Computed values

Q: What does ωB97X-D3(BJ) give for the gas-phase abstraction Rh(EtCp)(CO)2 + Cl → Rh(cyclo[C(CH2CH2)CHCHCHCH])(CO)2 + HCl?
A: The Hirshfeld charge on the Rh in the first product is 0.21 e, the Cl-H distance (new bond in the second product) is 1.28 Å, the Cl-H Mayer bond order (new bond in the second product) is 0.99 and the Hirshfeld charge on the Cl in the second product is -0.13 e.

Task: estimate the ωB97X-D3(BJ) result for the gas-phase abstraction Rh(EtCp)(chd) + F → Rh(cyclo[CH2CHCHCHCHCH])(EtCp) + HF (chd: 1,3-cyclohexadiene).
Answer: Hirshfeld charge on the Rh in the first product 0.30 e, F-H distance (new bond in the second product) 0.93 Å, F-H Mayer bond order (new bond in the second product) 0.97 and Hirshfeld charge on the F in the second product -0.22 e

Q: What does ωB97X-D3(BJ) give for the homogeneous gas reaction RhCl(CO)2 + GeH3 → Rh(CO)2 + GeH3Cl (abstraction route)?
A: The Hirshfeld charge on the Rh in the first product is 0.03 e, the Ge-Cl distance (new bond in the second product) is 2.15 Å, the Ge-Cl Mayer bond order (new bond in the second product) is 1.01 and the Hirshfeld charge on the Ge in the second product is 0.33 e.